DFT results

NiPdPt₂Co₂ (space group #99), +1.5% biaxial strain in the (001) plane; PBEsol; volume per atom 13 Å3/atom
BaSrCdLaTe4 (space group Imma), Imma order with 100% unlike pairs; PBEsol; volume per atom 34 Å3/atom